## Cs2Hg3I8 (Cm), on the r2SCAN+rVV10 structure
G0W0 from r2SCAN results
calculated Eg (direct): 3.30 eV

## vacancy-ordered double perovskite cesium tellurium bromide, on the r2SCAN+rVV10 structure
HSE06 results
calculated Eg (direct): 2.81 eV